DFT-r2SCAN run on rhenium-doped R3m InGaZnO₄ with a dopant concentration of 1.4×10²¹ cm⁻³ (11.1% of the gallium sites), Ga and Zn separated into different layers, periodic neutral dopants, undoped r2SCAN lattice parameters, site sym. m (remark: not checked against measurements; the cell's shape limits the site symmetry; another form is close in energy, and other methods may prefer it) finished: mean radius R1 of the first coordination shell of Re = 2.054 Å, smallest interatomic separation between Re and its nearest neighbors (NN) = 2.000 Å, length of the longest bond between rhenium and its nearest neighbours = 2.218 Å, off-site displacement of the rhenium atom = 0.28 Å, avg. NN bond length of the replaced host atom (undoped) = 1.932 Å